DFT results

We ran r²SCAN on YbMgAu [Pnma] and found that its bare intraband plasma frequency ħω_p is 3.56 eV, its lowest of the three principal unscreened plasma energies is 2.94 eV, its first (lowest) plasmon energy is 4.52 eV, its width of the transparency window above the plasmon is 0.00 eV, its −Re(ε)/Im(ε) at a wavelength of 633 nm is 0.68 and its solar absorptance of an opaque sample is 30 %.
When Sc3Co2Ge3 [Cmcm] is calculated with r²SCAN, the bare intraband plasma frequency ħω_p is 1.89 eV, the lowest of the three principal unscreened plasma energies is 1.07 eV, the first (lowest) plasmon energy is 16.97 eV, the solar absorptance of an opaque sample is 49 %, the visible light transmittance of a 10 nm film is 30 % and the energy width ΔE of the hyperbolic window is 0.00 eV.
When TiCuSb [I4/mmm] is calculated with r²SCAN, the bare intraband plasma frequency ħω_p is 3.42 eV, the lowest of the three principal unscreened plasma energies is 2.36 eV, the first (lowest) plasmon energy is 16.33 eV, the solar absorptance of an opaque sample is 49 %, the visible light transmittance of a 10 nm film is 29 % and the energy width ΔE of the hyperbolic window is 0.00 eV.
We ran r²SCAN on Pd₃CuSb [P2₁/m] and found that its bare intraband plasma frequency ħω_p is 4.38 eV, its lowest of the three principal unscreened plasma energies is 3.75 eV, its first (lowest) plasmon energy is 13.57 eV, its −Re(ε)/Im(ε) at a wavelength of 633 nm is 0.36, its solar absorptance of an opaque sample is 38 % and its visible light transmittance of a 10 nm film is 28 %.
We ran r²SCAN on Mg4ZnIn5 [P-1] and found that its bare intraband plasma frequency ħω_p is 7.77 eV, its lowest of the three principal unscreened plasma energies is 7.27 eV, its first (lowest) plasmon energy is 11.48 eV, its −Re(ε)/Im(ε) at a wavelength of 633 nm is 1.7, its solar absorptance of an opaque sample is 13 % and its visible light transmittance of a 10 nm film is 13 %.
We ran r²SCAN on Pd8CuIn2 [C2/m] and found that its bare intraband plasma frequency ħω_p is 4.57 eV, its lowest of the three principal unscreened plasma energies is 4.05 eV, its −Re(ε)/Im(ε) at a wavelength of 633 nm is 0.43, its solar absorptance of an opaque sample is 35 %, its visible light transmittance of a 10 nm film is 27 % and its energy width ΔE of the hyperbolic window is 0.00 eV.
When Mg4In5 [I4/mmm] is calculated with r²SCAN, the bare intraband plasma frequency ħω_p is 7.23 eV, the first (lowest) plasmon energy is 11.35 eV, the −Re(ε)/Im(ε) at a wavelength of 633 nm is 2.4, the solar absorptance of an opaque sample is 11 %, the visible light transmittance of a 10 nm film is 15 % and the energy width ΔE of the hyperbolic window is 0.00 eV.
When Ta5P4 [I4/m] is calculated with r²SCAN, the bare intraband plasma frequency ħω_p is 2.54 eV, the lowest of the three principal unscreened plasma energies is 2.16 eV, the first (lowest) plasmon energy is 21.20 eV, the solar absorptance of an opaque sample is 47 %, the visible light transmittance of a 10 nm film is 27 % and the energy width ΔE of the hyperbolic window is 0.00 eV.
When MgCu3Al9 [C2/m] is calculated with r²SCAN, the bare intraband plasma frequency ħω_p is 5.81 eV, the lowest of the three principal unscreened plasma energies is 5.04 eV, the first (lowest) plasmon energy is 15.63 eV, the −Re(ε)/Im(ε) at a wavelength of 633 nm is 0.94, the solar absorptance of an opaque sample is 19 % and the visible light transmittance of a 10 nm film is 10 %.
We ran r²SCAN on Ca₂Zn₃Al₆ [P6̄2m] and found that its bare intraband plasma frequency ħω_p is 3.78 eV, its lowest of the three principal unscreened plasma energies is 3.31 eV, its first (lowest) plasmon energy is 13.35 eV, its solar absorptance of an opaque sample is 41 %, its visible light transmittance of a 10 nm film is 10 % and its energy width ΔE of the hyperbolic window is 0.00 eV.
We ran r²SCAN on PdCuGa [C2/m] and found that its bare intraband plasma frequency ħω_p is 6.98 eV, its lowest of the three principal unscreened plasma energies is 5.70 eV, its first (lowest) plasmon energy is 14.25 eV, its −Re(ε)/Im(ε) at a wavelength of 633 nm is 0.51, its solar absorptance of an opaque sample is 32 % and its visible light transmittance of a 10 nm film is 36 %.
We ran r²SCAN on Zr₂MnFe₃ [R3̄m] and found that its bare intraband plasma frequency ħω_p is 3.12 eV, its lowest of the three principal unscreened plasma energies is 2.98 eV, its first (lowest) plasmon energy is 9.37 eV, its −Re(ε)/Im(ε) at a wavelength of 633 nm is 0.02, its solar absorptance of an opaque sample is 41 % and its visible light transmittance of a 10 nm film is 16 %.